Simulation summary

Task: estimate the HSE result for As at an interstitial site (As_i) in rutile MgF2 (P4_2/mnm) (each chemical potential set to the energy per atom of the pure element) (remark: a lower state may be missing; not checked against measurements).
Answer: defect formation energy at the valence band maximum (q = -1) 14.68 eV, defect formation energy at the valence band maximum (q = -2) 22.61 eV and defect formation energy at the valence band maximum (q = -3) 31.06 eV